DFT results

| compound | space group | system | functional | vertical relaxation of surface manganese (negative towards the centre of the slab) [Å] |
|---|---|---|---|---|
| Nb2Mn3Ni(10-10) | P63/mmc | terminated by Mn over 2 Nb | r²SCAN | 0.15 |